We ran DD-r2SCAN on a nearest-neighbor C_{O}–Sn_{Hf} pair in m-hafnium oxide (O sublattice position coordinated by 3 Hf atoms, mean separation 2.08 Å, total spin magnetization 1 μB (charge state +3), 0 μB (charge state +2)) (remark: it has rearranged away from the named sites; one charge is never the lowest (negative U); the host also self-traps holes; such barriers missed their lab check, and real ones can be far lower) and found that its classical activation energy for hole capture at charge +2, from the CC diagram is 0.56 eV and its Marcus barrier for hole capture in charge state +2 is 0.28 eV.